{"formula": "Fe3Ir", "sg": "Pmmn", "xc": "r2SCAN meta-GGA", "remark": "doubtful: it relaxed to a cell whose proportions differ from the given one's by over 8%", "magnetic moment [μ_B/atom]": 2.4}
{"formula": "MoMnGaC(11-20) surface", "sg": "P-3m1, trigonal", "case": "4.4 Å slab", "xc": "HSE12", "magnetic moment [μ_B/atom]": 0.9}
{"formula": "CoNi4(001) surface", "sg": "I4/m, tetragonal", "case": "3.5 Å slab", "xc": "DFT-LDA", "magnetic moment [μ_B/atom]": 0.9}
{"formula": "Fe2Co2PtNi(11-20) surface", "sg": "P-3m1, trigonal", "case": "8.1 Å slab", "xc": "DFT-LDA", "magnetic moment [μ_B/atom]": 1.7}
{"formula": "CuAgBiO4", "sg": "P-1", "xc": "GGA-PBEsol", "magnetic moment [μ_B/atom]": 0.0}
{"formula": "Fe8CoRhPt2", "sg": "C2/m", "xc": "GGA-PBEsol", "magnetic moment [μ_B/atom]": 2.1}
{"formula": "TiVO4", "sg": "Pmma", "case": "(100) surface, 5.7 Å film", "xc": "r2SCAN meta-GGA", "magnetic moment [μ_B/atom]": 0.2}
{"formula": "Fe2Pd3Ni(100) surface", "sg": "C2/m, monoclinic", "case": "15.8 Å slab", "xc": "r2SCAN meta-GGA", "magnetic moment [μ_B/atom]": 1.4}
{"formula": "Co2Ag", "sg": "P-3m1", "xc": "GGA-PBEsol", "magnetic moment [μ_B/atom]": 1.1}
{"formula": "TiIr2RhAl4(11-20) surface", "sg": "R-3m, rhombohedral", "case": "10.7 Å slab", "xc": "BEEF-vdW", "remark": "not the ground state", "magnetic moment [μ_B/atom]": 0.1}
{"formula": "CaMnSb2(100) surface", "sg": "P4/nmm, tetragonal", "case": "6.4 Å slab", "xc": "HSE06 hybrid DFT", "remark": "not the ground state", "magnetic moment [μ_B/atom]": 0.8}
{"formula": "BaSrRu2O6(100) surface", "sg": "I-42m, tetragonal", "case": "8.3 Å slab", "xc": "GGA-PBEsol", "magnetic moment [μ_B/atom]": 0.3}
{"formula": "Nb4Mn5Al", "sg": "P4/mmm", "case": "(110) surface, 4.3 Å film", "xc": "HSE06 hybrid DFT", "magnetic moment [μ_B/atom]": 1.0}
{"formula": "MnSeO4", "sg": "Cmcm", "xc": "BLYP+U", "magnetic moment [μ_B/atom]": 0.8}
{"formula": "CdCl2-type cobaltous chloride", "xc": "rev-vdW-DF2", "magnetic moment [μ_B/atom]": 1.0}
{"formula": "Fe2Ir2O7", "sg": "Fd-3m, cubic", "xc": "GGA-PBEsol", "remark": "not the ground state", "magnetic moment [μ_B/atom]": 0.7}
{"formula": "VPt3", "case": "(001) film, ~9 Å slab cut parallel to the {0001} planes of the hexagonal parent structure", "xc": "r2SCAN meta-GGA", "remark": "doubtful", "magnetic moment [μ_B/atom]": 0.1}
{"formula": "BaSrFe4Se8", "sg": "P4/m, tetragonal", "xc": "LAK", "remark": "not the ground state", "magnetic moment [μ_B/atom]": 0.9}
{"formula": "Ti2Co7", "case": "(001) film, thickness ~12 Å, Cu replacing the outermost Co atoms", "xc": "r2SCAN meta-GGA", "remark": "doubtful", "magnetic moment [μ_B/atom]": 0.7}
{"formula": "IrCoNiAl3(010) surface", "sg": "Amm2, orthorhombic", "case": "4.1 Å slab", "xc": "HSE06 hybrid DFT", "magnetic moment [μ_B/atom]": 0.3}
{"formula": "Ni5Ge(100) surface", "sg": "C2/m, monoclinic", "case": "3.7 Å slab", "xc": "GGA-PBEsol", "magnetic moment [μ_B/atom]": 0.3}
{"formula": "Hf3Mn2Ir(101) surface", "sg": "P4/mmm, tetragonal", "case": "12.0 Å slab", "xc": "HSE06 hybrid DFT", "magnetic moment [μ_B/atom]": 0.4}
{"formula": "Fe2Pt3(010) surface", "sg": "Fdd2, orthorhombic", "case": "12.9 Å slab", "xc": "BLYP", "remark": "doubtful: the cells may differ in a second way, such as a distortion that only some of them made, so their differences needn't come from the stated change", "magnetic moment [μ_B/atom]": 1.4}
{"formula": "TaW2ReSe8", "sg": "Pmm2, orthorhombic", "xc": "rVV10", "magnetic moment [μ_B/atom]": 0.0}